DFT results

With HSE, we obtain for P on Si's site near the interface of nitrided SiO2 on the polar faces of 4H-SiC (3.3 Å from interface 1 into the 4H-SiC, Si-face (0001) 4H-SiC in contact with nitrided SiO2) (remark: one site in one model; this method missed its lab check) a (+1/-1) charge transition level above the VBM of 4H-SiC of 3.06 eV.